Calculated properties

## Ag2SnTeS2 (Cmc2_1)
HSE06+SOC results
undoped conductivity over relaxation time (a, 600 K): 0.00010 ×10¹⁸ per Ω m s
undoped conductivity over relaxation time (a, 900 K): 0.0059 ×10¹⁸ per Ω m s
undoped conductivity over relaxation time (b, 600 K): 0.00013 ×10¹⁸ per Ω m s
undoped conductivity over relaxation time (b, 900 K): 0.0077 ×10¹⁸ per Ω m s
undoped conductivity over relaxation time (c, 600 K): 0.00016 ×10¹⁸ per Ω m s
undoped conductivity over relaxation time (c, 900 K): 0.0093 ×10¹⁸ per Ω m s

## In2SeS (P3m1)
r2SCAN+SOC results
remark: The undoped crystal's own electrons and holes change the coefficient by 10 μV/K or more up to 10¹⁸ per cm³ at 900 K, and the second set's often at heavier doping and lower temperature too. Those values hang on the gap, and on giving electrons and holes the same relaxation time. r2SCAN usually makes a gap too narrow. HSE06 gives these bands a gap of 1.04 eV
undoped conductivity over relaxation time (a, 600 K): 0.0020 ×10¹⁸ per Ω m s
undoped conductivity over relaxation time (a, 900 K): 0.049 ×10¹⁸ per Ω m s
undoped conductivity over relaxation time (c, 600 K): 0.0018 ×10¹⁸ per Ω m s
undoped conductivity over relaxation time (c, 900 K): 0.041 ×10¹⁸ per Ω m s